With HSE06 hybrid DFT, we obtain for interstitial O near the Si(001)/HfO2 interface (7.8 Å into the Si from interface 2, the lower (001) face of Si against HfO2, bonded to 2 Si at charge 0) (remark: one site in one model; shallow levels aren't counted) a stable charge across the gap of Si of 0.00 e.